First-principles data

1. cleavage of the Si–O bond by HF in water for the Si(OSiH3)(OH)2-OSiH3 cluster model of SiO2, 4 further explicit waters, etchant at 1 mol/L, associative path: ωB97M-V/C-PCM//B3LYP-D4 (remark: this method missed its lab check; the change with temperature is unreliable) log10 of the Eyring rate per bond in s⁻¹ (80 °C, 1 mol/L of etchant) 0.7
2. Σ11 (113)[1-10] symmetric tilt grain boundary in diamond-cubic Ge: DFT-r2SCAN (remark: not checked against measurements) grain boundary energy 0.406 J/m², excess volume per area 0.55 Å